Computed values

r2SCAN run on EuMn7O12 in Im-3, neutral oxygen vacancy, under oxygen-rich conditions finished: ΔEf = 3.78 eV